Ra2Mn2OSe2F2 [I4/mmm] was studied in DFT-r2SCAN, where its density-of-states mass of conduction electrons equals 0.94 mₑ, its N$_c$ at 300 K equals 2.3e+19 cm^-3, its separation between the lowest conduction band and the next one of the same spin equals 0.77 eV, its m$_h$ equals 1.9 mₑ, its valence-band density-of-states effective mass equals 3.7 mₑ and its effective valence band density of states (300 K) equals 1.8e+20 cm^-3. Within r2SCAN+U, SrCaMnF$_6$ [P312] is found to have a density-of-states mass of conduction electrons of 0.35 mₑ, a N$_c$ at 300 K of 5.2e+18 cm^-3, a separation between the lowest conduction band and the next one of the same spin of 2.51 eV, an energy offset to the CBM of the other spin channel of 0.37 eV, a m$_h$ of 15 mₑ and a valence-band density-of-states effective mass of 12 mₑ. Ag$_2$SeF$_6$ [P4$_2$/mnm] was studied in DFT-r2SCAN, where its density-of-states mass of conduction electrons equals 7.4 mₑ, its N$_c$ at 300 K equals 5.1e+20 cm^-3, its energy offset of the second conduction band from the first equals 0.00 eV, its m$_h$ equals 2.7 mₑ, its valence-band density-of-states effective mass equals 6.0 mₑ and its effective valence band density of states (300 K) equals 3.7e+20 cm^-3. Cs$_2$NiVSe$_4$ [C2/c] was studied in r2SCAN+rVV10, where its density-of-states mass of conduction electrons equals 10 mₑ, its N$_c$ at 300 K equals 8.1e+20 cm^-3, its separation between the lowest conduction band and the next one of the same spin equals 0.39 eV, its m$_h$ equals 5.3 mₑ, its valence-band density-of-states effective mass equals 7.5 mₑ and its effective valence band density of states (300 K) equals 5.2e+20 cm^-3. Within DFT-r2SCAN, CaNb(PO$_4$)$_2$ [C2/m] is found to have a density-of-states mass of conduction electrons of 5.1 mₑ, a N$_c$ at 300 K of 2.9e+20 cm^-3, a separation between the lowest conduction band and the next one of the same spin of 0.17 eV, a m$_h$ of 15 mₑ, a valence-band density-of-states effective mass of 13 mₑ and an effective valence band density of states (300 K) of 1.2e+21 cm^-3. Gd$_2$Si$_2$O$_7$ [C2/m] was studied in DFT-r2SCAN, where its density-of-states mass of conduction electrons equals 26 mₑ, its N$_c$ at 300 K equals 3.2e+21 cm^-3, its separation between the lowest conduction band and the next one of the same spin equals 0.00 eV, its m$_h$ equals 3.2 mₑ, its valence-band density-of-states effective mass equals 4.2 mₑ and its effective valence band density of states (300 K) equals 2.1e+20 cm^-3. 2H-LaBr$_2$ was studied in r2SCAN+rVV10, where its density-of-states mass of conduction electrons equals 10 mₑ, its N$_c$ at 300 K equals 8.3e+20 cm^-3, its separation between the lowest conduction band and the next one of the same spin equals 0.54 eV, its m$_h$ equals 1.3 mₑ, its valence-band density-of-states effective mass equals 2.9 mₑ and its effective valence band density of states (300 K) equals 1.2e+20 cm^-3. Within DFT-r2SCAN, Na2CeAg2S4 [C2/m] is found to have a density-of-states mass of conduction electrons of 32 mₑ, a N$_c$ at 300 K of 4.6e+21 cm^-3, an energy offset of the second conduction band from the first of 0.00 eV, a m$_h$ of 1.5 mₑ, a valence-band density-of-states effective mass of 2.7 mₑ and an effective valence band density of states (300 K) of 1.1e+20 cm^-3. Within DFT-r2SCAN, high-pressure Ama2 LiBH$_4$ is found to have a density-of-states mass of conduction electrons of 0.80 mₑ, a N$_c$ at 300 K of 1.8e+19 cm^-3, an energy offset of the second conduction band from the first of 0.31 eV, a m$_h$ of 2.0 mₑ, a valence-band density-of-states effective mass of 6.9 mₑ and an effective valence band density of states (300 K) of 4.5e+20 cm^-3. Ag$_2$MnSiSe$_4$ [Pmn2$_1$] was studied in r2SCAN+rVV10, where its density-of-states mass of conduction electrons equals 0.24 mₑ, its N$_c$ at 300 K equals 2.9e+18 cm^-3, its separation between the lowest conduction band and the next one of the same spin equals 0.45 eV, its m$_h$ equals 1.0 mₑ, its valence-band density-of-states effective mass equals 2.1 mₑ and its effective valence band density of states (300 K) equals 7.5e+19 cm^-3. Rb$_2$HgSe$_2$ [Ibam] was studied in r2SCAN+rVV10, where its density-of-states mass of conduction electrons equals 0.28 mₑ, its N$_c$ at 300 K equals 3.7e+18 cm^-3, its energy offset of the second conduction band from the first equals 0.83 eV, its m$_h$ equals 2.3 mₑ, its valence-band density-of-states effective mass equals 3.5 mₑ and its effective valence band density of states (300 K) equals 1.7e+20 cm^-3. Within DFT-r2SCAN, PbRuF6 [P-1] is found to have a density-of-states mass of conduction electrons of 4.7 mₑ, a N$_c$ at 300 K of 2.5e+20 cm^-3, a separation between the lowest conduction band and the next one of the same spin of 0.01 eV, an energy offset to the CBM of the other spin channel of 1.20 eV, a m$_h$ of 3.0 mₑ and a valence-band density-of-states effective mass of 3.3 mₑ.